First-principles data

At the LDA level, the (100) surface of KGaF4 (space group I-4m2) (3.7 Å film) (remark: doubtful: it includes the strain energy of another functional's geometry) shows a surface energy σ of 0.24 J/m2. At the PET-OMat-S (machine-learned potential) level, the (11-20) facet of La2ScFeO6 (space group P-6m2) (3.8 Å slab) (remark: not the ground state) shows a surface energy σ of 0.70 J/m2.